Al$_{2}$PAs (R-3m) by MACE-MPA-0 (machine-learned potential) → minimum optical phonon frequency ω$_{min}$ at the Γ point (imaginary modes negative) 113.8 1/cm
Ni$_{2}$GeSi (Pmn2$_{1}$) by SevenNet-0 (machine-learned potential) → minimum optical phonon frequency ω$_{min}$ at the Γ point (imaginary modes negative) 91.71 1/cm
ScAlO3 (R3c) by GGA-PBE → minimum optical phonon frequency ω$_{min}$ at the Γ point (imaginary modes negative) 227.3 1/cm
BiSbTe3 (P2/m) by PET-OMat-S+D3(BJ) (machine-learned potential) → minimum optical phonon frequency ω$_{min}$ at the Γ point (imaginary modes negative) 37.32 1/cm
Ni2GaSb (Pmn21) by PET-OMat-S (machine-learned potential) → minimum optical phonon frequency ω$_{min}$ at the Γ point (imaginary modes negative) 80.92 1/cm
RuNi2Si6 (P-3m1) by PET-OMat-S (machine-learned potential) → minimum optical phonon frequency ω$_{min}$ at the Γ point (imaginary modes negative) 65.01 1/cm
NaCoF$_{4}$ (Cmmm) by GGA-PBEsol → minimum optical phonon frequency ω$_{min}$ at the Γ point (imaginary modes negative) 44.91 1/cm
La4BiSb (I4mm) by GGA-PBE → minimum optical phonon frequency ω$_{min}$ at the Γ point (imaginary modes negative) 50.55 1/cm
Y$_{2}$PtPdBi$_{2}$ (R3m) by GGA-PBEsol → minimum optical phonon frequency ω$_{min}$ at the Γ point (imaginary modes negative) 65.09 1/cm
Ti$_{2}$NbN$_{3}$ (C2/m) by SevenNet-0 (machine-learned potential) → minimum optical phonon frequency ω$_{min}$ at the Γ point (imaginary modes negative) 60.66 1/cm
HfTiC2 (P4/mmm) by MACE-MPA-0 (machine-learned potential) → minimum optical phonon frequency ω$_{min}$ at the Γ point (imaginary modes negative) 196.6 1/cm
Fe$_{3}$Ni$_{4}$ (C2/m) by EAM (force field) → minimum optical phonon frequency ω$_{min}$ at the Γ point (imaginary modes negative) 110.9 1/cm
InGaSb$_{2}$ (P3m1) by GGA-PBE → minimum optical phonon frequency ω$_{min}$ at the Γ point (imaginary modes negative) 33.22 1/cm
LiAg3Br4 (C2/m) by PET-MAD-S 1.6 (machine-learned potential) → minimum optical phonon frequency ω$_{min}$ at the Γ point (imaginary modes negative) 34.43 1/cm
CuAl$_{4}$ (C2/m) by EAM (force field) → minimum optical phonon frequency ω$_{min}$ at the Γ point (imaginary modes negative) 171.3 1/cm
ZrAsBr (P3m1) by PBE+D3(BJ) → minimum optical phonon frequency ω$_{min}$ at the Γ point (imaginary modes negative) 95.27 1/cm, average electronic part of the relative permittivity 11.93, direction-averaged n(0) 3.454